P42/nmc tetragonal ZrO2, Sm on 18.8% of cation sites, compensating O vacancies on 4.69% of O sites (zero stress, one Zr26Sm6O61 special quasirandom structure (SQS)) was studied in PBEsol (remark: the same calculation in r2SCAN+rVV10 missed its lab check; the tetragonal cell is distorted, and is tetragonal only on average; the cell is held, and may deform if free; nearer to cubic than to tetragonal), where its mean static permittivity (at fixed strain) equals 40.1, its lowest principal static permittivity (at fixed strain) equals 35.0, its middle principal static permittivity (at fixed strain) equals 40.3 and its highest principal static permittivity (at fixed strain) equals 44.9.

Within r2SCAN-D4//ωB97X-D3(BJ), the gas-phase ion-pair formation e⁻ + SnH2(OMe2) → SnH(OMe2)⁺ + H⁻ + e⁻ (remark: not checked against measurements) is found to have a thermochemical threshold energy at 0 K of 8.09 eV.

Within PBEsol + Kubo-Greenwood, amorphous Zr2Si (melt-quenched, atoms at rest) (remark: the same calculation in r2SCAN missed its lab check on glasses; a learned potential made the glass) is found to have a residual resistivity of 178 μΩ cm.

An O atom (bonded to 3 In; 3.84 Å from the defect) at interstitial H (charge -1; as H on metal; nearest metals In at 2.0 Å, In at 2.0 Å, Zn at 2.4 Å, Zn at 2.8 Å and In at 3.6 Å) in amorphous In-Ga-Zn oxide (In:Ga:Zn = 5:1:3) was studied in LAK on r2SCAN geometries (remark: such values missed their lab check; a learned potential made the glass; usually not the lowest form at this charge), where its quadrupole coupling C_Q of ¹⁷O equals 5.56 MHz.

the gas-phase dissociative electron attachment e⁻ + GeH2(OMe2) → GeH2⁻ + Me2O was studied in CCSD(T)//ωB97X-D3(BJ) (remark: not checked against measurements), where its thermochemical threshold energy at 0 K equals -0.37 eV.

Within HSE06 on r2SCAN+rVV10 geometries, α-PbO2-type TiO2 with 1 In and 1 Sb both substituting for Ti per 8 formula units (lowest in energy of the arrangements tried, cell shape and volume relaxed) (remark: the same calculation in r2SCAN+rVV10 missed its lab check; these methods wrongly put other TiO2 phases below rutile; the α-PbO2-type cell's phonons weren't tested) is found to have an energy relative to the rutile phase of -15.3 meV per formula unit.

Within optB88-vdW//rev-vdW-DF2, Ni(CO)4 adsorbed on the (111) face of NiSi terminated by both nickel and silicon and already bearing 2.6 silicon adatoms per square nanometer (supercell area of 1.16 nm²) (remark: the same calculation in rev-vdW-DF2 missed its lab check on clean surfaces; an adsorbed state may be short-lived; it binds differently on the clean surface) is found to have a change in adsorption energy from the clean surface (positive if weaker) of 0.56 eV.

Within LAK on r2SCAN geometries, an O atom (bonded to 1 In, 2 Ga and 1 Zn; 2.57 Å from the defect) at an O vacancy (charge +2; the missing O was bonded to 1 In, 1 Ga and 2 Zn; nearest metals In at 2.3 Å, Zn at 2.4 Å, Zn at 2.5 Å, Ga at 2.8 Å and Zn at 3.4 Å) in amorphous InGaZnO4 of low density (5.24 g/cm³) (remark: such values missed their lab check; a learned potential made the glass) is found to have a quadrupole coupling C_Q of ¹⁷O of 3.96 MHz.

Within B2GP-PLYP-D3(BJ)//ωB97X-D3(BJ), the gas-phase dissociative ionization e⁻ + AlClBr → AlCl + Br⁺ + 2 e⁻ (remark: not checked against measurements) is found to have a thermochemical threshold energy at 0 K of 14.01 eV.

Within HSE06, L12 LuPt3 [Pm-3m] (r2SCAN-optimized geometry) is found to have a product ρλ of resistivity and mean free path (constant mean free path) of 11.1 ×10⁻¹⁶ Ω m².

the reaction Mo(CH2CHCH2)Cp(CO)2* → Mo(CH2CHCH2)Cp(CO)* + CO* on Mo(321) was studied in rev-vdW-DF2 (remark: the barrier may be far too high, as the path may not begin at the reactant's lowest pose), where its Mo-C distance in the transition state (breaking bond) equals 2.50 Å, its magnitude of the transition state's imaginary frequency (rigid slab) equals 199 cm-1, its net Bader charge on the adsorbate in the transition state equals -2.51 e and its zero-point correction to the forward barrier equals 0.06 eV.

rutile CoF2 was studied in RPBE//rev-vdW-DF2 (remark: open d shells are described poorly without a U; on a k-mesh that can miss the band edges), where its computed band gap equals 0.76 eV.

Within HSE06 on r2SCAN geometries, an In atom (bonded to 6 O; 2.44 Å from the defect) at interstitial H (charge -1; as a hydroxyl; nearest metals In at 2.4 Å, In at 2.5 Å, Ga at 2.9 Å, Ga at 2.9 Å and In at 3.1 Å) in amorphous In-Ga-Zn-O (In:Ga:Zn = 4:2:3) (remark: such values missed their lab check, which had only other elements; a learned potential made the glass; it may ionize in a larger cell; metals trap two of the electrons, and in HSE06 such forms are almost never as stable as charge +1; includes a lasting rearrangement of the glass) is found to have a quadrupole coupling C_Q of ¹¹⁵In of 272 MHz.

an extra N atom in amorphous Ta2N (in one cell, at the most stable site, with nearby atoms Ta 2.08, Ta 2.09, Ta 2.10, Ta 2.18, Ta 2.28 Å away, without zero-point energy) was studied in RPBE on rescaled r2SCAN geometries (remark: not checked against measurements; a learned potential made the glass), where its solution energy at the most stable site (per atom, from N2 gas) equals -1.70 eV.

Within DD-RSH-CAM, Li on Cd's site in wurtzite CdS [P63mc] (remark: this method missed its lab check) is found to have a highest stable charge of 1 e and a lowest stable charge of -1 e.

Mn_{Si} in β-Si3N4 (charge +1, spin 1, about Cs symmetry, nucleus: Si with 4 N at 1.72 to 1.78 Å, 3.02 Å from the atom with the most spin) was studied in PBEsol on HSE06 geometries (remark: the isotropic part lacks core polarization), where its isotropic ²⁹Si hyperfine coupling a equals -8.73 MHz and its axial ²⁹Si hyperfine coupling b (A∥ = a + 2b) equals -1.01 MHz.

electron-impact polar dissociation of Mg(OAc) gas to OAc⁻ + Mg⁺ was studied in B2GP-PLYP-D3(BJ)//ωB97X-D3(BJ) (remark: not checked against measurements), where its thermochemical threshold energy at 0 K equals 8.01 eV.

CH3CHCHC adsorbed on Al-terminated RuAl(100) was studied in rev-vdW-DF2 (remark: this method missed its lab check), where its formation energy (against CH4(g) and H2(g)) equals 4.22 eV.

Within ωB97M-V//ωB97X-D3(BJ), gaseous CuBr (name: copper monobromide) (remark: includes a large, rough spin-orbit shift) is found to have a vertical ionization energy of 9.48 eV.

Within optB88-vdW//rev-vdW-DF2, the surface reaction C5H5* + O* → cyclo[CCHCHCHCH]* + OH* over Rh(211) (remark: the same calculation in rev-vdW-DF2 missed its lab check) is found to have an activation barrier from the separately adsorbed reactants of 1.33 eV.

AlMeCl2 adsorbed on bare TiN(100) (molecularly adsorbed at 0.86 per nm²) was studied in r2SCAN+rVV10, where its deformation energy of the surface equals 0.41 eV, its deformation energy of the adsorbate equals 0.88 eV, its interaction energy of the deformed adsorbate and surface equals -4.00 eV and its nonlocal dispersion term of the adsorption energy equals -0.47 eV.

Within r2SCAN, P_{O} in monoclinic HfO2 [P2_1/c] (O sublattice position coordinated by 3 Hf atoms, mean separation 2.08 Å, total spin magnetization 1 μB (charge state 0), 0 μB (charge state -1)) (remark: one charge is never the lowest (negative U); the host also self-traps holes; such barriers missed their lab check, and real ones can be far lower) is found to have a classical capture barrier from the configuration-coordinate curves (hole capture at charge -1) of 0.94 eV and a Marcus capture barrier (hole capture at charge -1) of 0.76 eV.

Within ωB97M-V//r2SCAN+rVV10, the reaction O-H* + SiH2(NEt2)2 → O-SiH2(NEt2)* + HNEt2 (first ligand exchange) on amorphous SiO2 with 4.1 OH per nm² (1.45 nm² cell) (remark: not checked against measurements; one patch of a glass that a learned potential made; the by-product is still bonded) is found to have a reaction energy (from the separated reactants to the adsorbed products, before desorption) of -1.18 eV and a desorption energy of the gaseous product of -0.03 eV.

Within LDA, wurtzite GaN in which Ca replaces 6.25% of the cations and 2.08% of the N sites are left vacant for charge compensation (0 GPa, Ga45Ca3N47 quasirandom supercell, single configuration, one polar domain) (remark: not checked against measurements) is found to have a piezoelectric constant e33 of 1.11 C/m², a piezoelectric constant e31 of -0.42 C/m², a piezoelectric constant e15 of -0.33 C/m² and a piezoelectric constant e31,f of a clamped film of -0.74 C/m².